## B2NP (P-6m2)
rVV10 results
shear modulus (Hill average): 39.60 GPa
Young's modulus (Hill average): 103.3 GPa
elastic constant C11: 414.5 GPa
elastic constant C12: 224.5 GPa
elastic constant C13: -0.04 GPa
elastic constant C33: 34.15 GPa

## BiAu5 (R32)
PET-OMat-S (machine-learned potential) results
shear modulus (Hill average): 20.11 GPa
Young's modulus (Hill average): 56.89 GPa
elastic constant C11: 127.2 GPa
elastic constant C12: 93.08 GPa
elastic constant C13: 104.7 GPa
elastic constant C33: 148.6 GPa

## Sc3NbN4 (Pm-3m)
PET-OMAD-S (machine-learned potential) results
shear modulus (Hill average): 176.0 GPa
Young's modulus (Hill average): 420.5 GPa
elastic constant C11: 499.8 GPa
elastic constant C12: 94.50 GPa
elastic constant C44: 160.1 GPa

## NbV5C3N3 (P3m1)
GFN1-xTB (tight binding) results
shear modulus (Hill average): 99.85 GPa
Young's modulus (Hill average): 257.0 GPa
elastic constant C11: 348.7 GPa
elastic constant C12: 149.0 GPa
elastic constant C13: 130.9 GPa
elastic constant C33: 297.5 GPa